{"formula": "monoclinic HfO₂", "sg": "No. 14", "case": "complex formed by a substitutional S impurity at the O site and a substitutional Ta impurity at the Hf site, charge -1, spin 1, on the O site with 3 Hf at a mean 2.08 Å, about C1 symmetry, nucleus: S with 1 Ta at 2.33 Å, 3 Hf at 2.37 to 3.07 Å and 1 O at 2.68 Å, part of the defect, 2.33 Å from the atom with the most spin", "xc": "HSE06", "remark": "the isotropic part lacks core polarization", "smallest-magnitude principal value of the ³³S hyperfine tensor [MHz]": -5.89, "³³S HFC tensor principal component (intermediate in magnitude) [MHz]": -6.57, "sulfur-33 hyperfine interaction principal value of greatest magnitude [MHz]": -8.11}
{"formula": "wurtzite AlN", "sg": "P63mc", "case": "Ge on Al's site next to S on N's site, charge +1, spin 1/2, about Cs symmetry, nucleus: S with 3 Al at 2.23 to 2.27 Å and 1 Ge at 2.34 Å, part of the defect, 2.34 Å from the atom with the most spin", "xc": "HSE06", "remark": "this charge is never the stable one; the isotropic part lacks core polarization", "smallest-magnitude principal value of the ³³S hyperfine tensor [MHz]": -0.26, "³³S HFC tensor principal component (intermediate in magnitude) [MHz]": -0.34, "sulfur-33 hyperfine interaction principal value of greatest magnitude [MHz]": -1.27}